Simulation summary

Within r2SCAN, Mg2CdZnO4 (P3m1) ((0001) biaxial strain, ε = +2.4%) (remark: without LO-TO splitting) is found to have a top zone-centre optical mode of 604 cm-1.